Compound & Space group & System & Theory & Result \\
\hline
NbMo2S2Se4 & Cm & - & r²SCAN & DOS near E$_F$ (about ±0.2 eV) 0.372 states/eV per atom \\
Mg$_6$Pt$_5$Ag & P2/m & (001)-oriented surface, 20.5 Å film & r2SCAN+D3(BJ) & DOS near E$_F$ (about ±0.2 eV) 0.259 states/eV per atom \\
Ti$_2$Rh$_3$Cu & P$\bar{3}$m1 & (10$\bar{1}$0)-oriented surface, 7.4 Å film & HSE06 & DOS near E$_F$ (about ±0.2 eV) 0.536 states/eV per atom \\
Mg4IrCu & P4/mmm & (101) surface, 9.1 Å film & vdW-DF & DOS near E$_F$ (about ±0.2 eV) 0.376 states/eV per atom \\
Mg$_8$La & - & (110) thin film, about 14 Å thick ({100} on the underlying cubic axes), with Ca for the outermost Mg & r²SCAN & DOS near E$_F$ (about ±0.2 eV) 0.743 states/eV per atom \\
AgMnSe$_2$ & P$\bar{3}$m1 & (11$\bar{2}$0)-oriented surface, 7.5 Å film & GGA-PBEsol & DOS near E$_F$ (about ±0.2 eV) 0.581 states/eV per atom; DOS spin polarization near E$_F$ 79.07 %; highest spin moment of any atom 3.730 μ_B \\
Sc2Hf2Zr & R-3m & (0001) surface, 13.0 Å film & GGA-PBEsol & DOS near E$_F$ (about ±0.2 eV) 1.779 states/eV per atom \\
HfVS$_2$Se$_2$ & Pm & isolated sheet, 1 layer & LDA & DOS near E$_F$ (about ±0.2 eV) 0.544 states/eV per atom; DOS spin polarization near E$_F$ 82.78 %; highest spin moment of any atom 1.044 μ_B \\
Fe$_3$Co$_2$Pt$_4$ & C2/m & (001)-oriented surface, 15.0 Å film & GGA-PBEsol & DOS near E$_F$ (about ±0.2 eV) 0.837 states/eV per atom; DOS spin polarization near E$_F$ -46.40 %; highest spin moment of any atom 3.113 μ_B \\
Ta8Rh & I4/mmm & (100) surface, 9.7 Å film & EV93 & DOS near E$_F$ (about ±0.2 eV) 0.979 states/eV per atom \\
CoPt$_2$Pd$_2$ & I4/mmm & (110)-oriented surface, 3.8 Å film & r²SCAN & DOS near E$_F$ (about ±0.2 eV) 1.085 states/eV per atom; DOS spin polarization near E$_F$ -47.62 %; highest spin moment of any atom 2.366 μ_B \\
CoSn$_4$ & Ccce & (110)-oriented surface, 8.2 Å film & r²SCAN & DOS near E$_F$ (about ±0.2 eV) 0.616 states/eV per atom \\